| Crystal | System | Theory | Remark | Average bond length for the stretching mode [Å] |
|---|---|---|---|---|
| OH-terminated α-cristobalite SiO2(101) with 4.9 single Si-OH groups per nm² | band of the C-H stretch of CH bonded to two C and O (one mode per cell) at the reacting site after the step O-HfCl3* + iPrOH → O-HfCl2(OiPr)* + HCl (earlier: HfCl4 binds at O-H and loses Cl as HCl), cell area 1.6 nm² | DFT (PBEsol) | another conformer than in r2SCAN+rVV10; the product may have lower forms | 1.110 |